Simulation summary

Q: What does HSE06 on r2SCAN+rVV10 geometries give for Zn-doped polar orthorhombic ZrO₂ (Pca2₁) with Zn on 3.12% of cation sites and charge-compensating vacancies on 1.56% of O sites (clamped to the polar phase's (001) plane at +2% biaxial strain, in its own lowest orientation, one quasi-random Zr31ZnO63 cell) (remark: not checked against measurements)?
A: The calculated E_g (counting any defect levels) is 5.1 eV.

Q: What does HSE06 on r2SCAN+rVV10 geometries give for sphalerite-type GaN with Be and Hf occupying 4.17% and 4.17% of the cation sublattice, respectively (stress-free, one quasi-random Ga44Be2Hf2N48 cell) (remark: this method missed its lab check)?
A: The calculated E_g (counting any defect levels) is 3.0 eV.